Calculated properties

compound  symmetry  system  method  remark  result
GaInO4Zn  R3m  Fe_Zn, modeled as ordered, net defect charge +1 e, 2S = 5, defects at 1 × 10²⁶ m⁻³, scattering by free carriers omitted  HSE06 (partly with r2SCAN force constants) + T-matrix and Boltzmann transport  the same calculation in r2SCAN missed its lab check on dopants that give free carriers; the defect's scattering is probably a little low; leaves out scattering by the defect's spin or reorientation; the real, disordered material conducts heat much less well  lattice thermal conductivity at 300 K (along c) 17.3 W/(m K)
GaN  -  Co_Ga, defects of charge +2 at 1×10²⁰ cm⁻³, no scattering by free electrons or holes, mean over crystal directions  PBEsol (partly with r2SCAN force constants) + T-matrix and Boltzmann transport  the same calculation in r2SCAN missed its lab check on dopants that give free carriers; the defect's scattering is probably a little low; the change in the bonds probably reaches beyond the atoms calculated; from a small supercell, whose images affect the defect strongly  lattice thermal conductivity at 300 K (free paths limited by boundaries to 20 nm) 16.6 W/(m K); lattice thermal conductivity at 300 K (free paths limited by boundaries to 100 nm) 38.8 W/(m K); lattice thermal conductivity at 300 K (free paths limited by boundaries to 1000 nm) 82.7 W/(m K)